- orthorhombic Sn2Ca5Sb (Fmmm): DFT (r2SCAN) lattice parameter a 11.52 Å, unit cell dimension b 11.52 Å, c 15.08 Å